DFT results

Task: estimate the HSE06 result for interstitial O in 2H-WSe2 (space group P63/mmc) (with the pure elements as reservoirs) (remark: a lower state may be missing; not checked against measurements).
Answer: formation energy with Fermi level in mid gap 0.17 eV, most stable charge with Fermi level in mid gap 0.00 e and formation energy with Fermi level at valence band top (charge 0) 0.17 eV

Q: What does HSE06 on r2SCAN geometries give for an O vacancy (charge +1; the missing O was bonded to 1 In and 2 Zn; nearest metals In at 2.0 Å, Zn at 2.5 Å, Zn at 2.9 Å, Zn at 2.9 Å and Zn at 3.0 Å) in amorphous indium gallium zinc oxide with an atomic ratio of In:Ga:Zn = 1:3:6 (remark: not checked against measurements; a learned potential made the glass; it may ionize in a larger cell; this form is never the stable one in HSE06)?
A: The standard deviation of the whole ESR pattern from In, Ga and H hyperfine splittings is 638.2 mT, the standard deviation of the whole ESR pattern from In, Ga and H hyperfine splittings (without the nucleus that adds most) is 25.5 mT and the participation ratio of the spin (as a share of a cell of about 150 atoms) is 0.028.

Q: What does optB88-vdW//rev-vdW-DF2 give for SiIN(C(CH3)(NCH3))(CH3) adsorbed on Ni-terminated δ-Ni2Si(100) (axes b < a < c) (remark: the same calculation in rev-vdW-DF2 missed its lab check; an adsorbate has partly split)?
A: The formation energy (against CH4(g), NH3(g), SiH4(g), HI(g) and H2(g)) is 0.62 eV.

Task: estimate the HSE06 result for HfO2:(La,Nb) in the polar Pca2₁ phase, on 6.25% and 6.25% of cation sites respectively (zero stress, single Hf28La2Nb2O64 SQS, single domain, axis 1 ∥ long axis, axis 3 ∥ P (fluorite reference)) (remark: not checked against measurements).
Answer: elastic constant C11 321 GPa, elastic constant C22 398 GPa, elastic constant C33 387 GPa, elastic constant C23 130 GPa, elastic constant C13 93 GPa and elastic constant C12 126 GPa

Task: estimate the PBEsol on r2SCAN geometries result for scandium on a ruthenium site at a coherent twin boundary (CTB) on (10-11) in Ru (space group No. 194) (remark: not checked against measurements; the reference site may not be converged).
Answer: segregation energy (on the tighter site in the fault plane, negative if bound) 0.115 eV and segregation energy (on the lowest site near the fault, negative if bound) -0.467 eV

Q: What does ωB97M-V//r2SCAN+rVV10 give for atomic F adsorbed on Si0.5Ge0.5(100), with OH on each dimer's Si and H on its Ge, on alternate sides of the row (0.82 adsorbates per nm²) (remark: not checked against measurements; one random arrangement of the alloy; a bond of the surface opens)?
A: The adsorption energy (negative if bound) is -4.16 eV and the adsorption energy (against half a free F2 molecule) is -3.35 eV.

Q: What does r2SCAN + harmonic transition-state theory on rescaled RPBE geometries and vibrations give for migration of the F interstitial in Co (space group No. 225) (FM, p(HF) = p(H2) = 1 bar, dilute limit assumed, compound formation neglected) (remark: not checked against measurements; this functional tends to overestimate metals' moments)?
A: The log10 of the permeability in atoms/(m s) (100 °C) is -42.5, the log10 of the permeability in atoms/(m s) (400 °C) is -15.6 and the log10 of the permeability in atoms/(m s) (800 °C) is -3.0.

Q: What does PBEsol + Landauer transport give for the Σ19 (32-50) twin boundary in WC-type WC (remark: the same calculation in r2SCAN missed its lab check on pure metals' clean boundaries)?
A: The specific resistance is 10.0 fΩ m², the mean electron reflection probability is 75.1 % and the Landauer conductance per area is 0.07481 ×10¹⁵ S/m².